{"compound": "In3As2N", "space_group": "Cmc21", "method": "BEEF-vdW", "Γ-point frequency of the computational cell's topmost phonon branch [cm^-1]": 448.9, "formation energy referenced to the P63mc phases of InN and InAs [meV per atom]": 63.63}
{"compound": "MgCuVO4", "space_group": "Cmcm", "method": "DFT (LDA)", "remark": "doubtful: it includes the strain energy of another functional's geometry", "formation energy from the elements [eV per atom]": -2.38}